DFT results

At the MACE-MPA-0 (machine-learned potential) level, Y3Co2Sn3 [C2/m] (remark: without LO-TO splitting) shows a highest Γ-point phonon frequency of 236 cm^-1.
At the LDA level, C6H4F4I2N2 [P-1] shows a calculated band gap of 2.96 eV.
According to SevenNet-l3i5 (machine-learned potential), Ru8Ge [I4/mmm] has a ΔEf of 0.04 eV/atom.
According to PBEsol, In3AlN3As [Pm] (+2.4% isotropic strain within the (100) plane) has a ΔE vs. the undeformed cell of 12.29 meV/atom and an average in-plane stress (σxx + σyy)/2 (tensile > 0) of 4.816 GPa.